Simulation summary

Interstitial N in wurtzite AlN (space group P63mc) (net spin 1 μB at charge +2 and 2 μB at charge +1) was studied in HISS (remark: such values missed their lab check), where its relaxation energy in charge state +2, from the equilibrium geometry of charge state +1 equals 1.24 eV, its S (q = +2, from the q = +1 geometry) equals 33, its effective phonon frequency ħΩ for charge state +2 in the +2/+1 configuration coordinate diagram equals 33 meV, its relaxation energy in charge state +1, from the equilibrium geometry of charge state +2 equals 1.86 eV, its S (q = +1, from the q = +2 geometry) equals 28 and its effective phonon frequency ħΩ for charge state +1 in the +2/+1 configuration coordinate diagram equals 64 meV.
Within DD-PBE0, O-site vacancy in amorphous quaternary In–Ga–Zn–O, In:Ga:Zn = 3:2:1 (over 32 sampled electron-trap-capable sites, EC − EF = 0 eV) (remark: a learned potential made the glass; not checked against measurements) is found to have a fraction of sites with stable charge state 0 of 59 % and a fraction of sites with stable charge state +2 of 41 %.